Computed values

trigonal ZnCdSSe in P3m1, no. 156, -2.4% uniaxial deformation along [0001] by DFT (LDA) => mean strain normal to the load axis 0.752 %
trigonal molybdenum rhenium tin sulfide (MoReSn₂S₈) in P3m1, no. 156, -2.4% uniaxial deformation along [112̄0] by PBE+D3(BJ) => mean strain normal to the load axis 0.635 %
tetragonal intermetallic Ni₃Hg₂Ga in P4/mmm, no. 123, +0.75% uniaxial deformation along [110] by DFT-PBE => mean strain normal to the load axis -0.283 %
rhombohedral Zn₅SSe₂Te₂ in R3m, no. 160, -1.2% uniaxial deformation along [112̄0] by DFT-PBE => mean strain normal to the load axis 0.332 %
tetragonal ordered Hf₀.₅Zr₀.₅O₂ in P4̄m2, no. 115, +1% uniaxial deformation along [110] by DFT-PBE => mean strain normal to the load axis -0.193 %
rhombohedral SnCdPAs in R3m, no. 160, -0.8% uniaxial deformation along [0001] by DFT-PBEsol => mean strain normal to the load axis 0.220 %
wurtzite MgTe in P63mc, +1.6% uniaxial strain along [0001] by DFT-PBE => mean strain normal to the load axis -0.457 %
BaMnSb2 in I4/mmm, -1.5% uniaxial strain along [001] by DFT-PBEsol => mean strain normal to the load axis 0.426 %
α-quartz SiO2 in P3221, +2.25% uniaxial strain along [0001] by DFT-PBEsol => mean strain normal to the load axis -0.068 %
NaSr2SiI in P4mm, +2% uniaxial strain along [001] by DFT-PBEsol => mean strain normal to the load axis -0.073 %
tetragonal niobium phosphide (NbP) in I4₁md, no. 109, -2% uniaxial deformation along [001] by DFT-PBEsol => mean strain normal to the load axis 0.519 %
rhombohedral intermetallic Y₃Pd₄ in R3̄, no. 148, +3% uniaxial deformation along [0001] by DFT-r2SCAN => mean strain normal to the load axis -1.039 %
beta′-RuNb, -1.2% uniaxial deformation along [110] by DFT-PBEsol => mean strain normal to the load axis 0.482 %
hexagonal titanium molybdenum selenide (TiMoSe₄) in P6̄m2, no. 187, -0.75% uniaxial deformation along [0001] by PBE+D3(BJ) => mean strain normal to the load axis 0.059 %
trigonal Zr₂GeSiO₈ in P3, no. 143, +1.5% uniaxial deformation along [112̄0] by DFT-PBEsol => mean strain normal to the load axis -0.445 %
rhombohedral lead tin hafnium oxide (Pb₂SnHfO₆) in R3m, no. 160, -3% uniaxial deformation along [112̄0] by DFT-PBE => mean strain normal to the load axis 0.923 %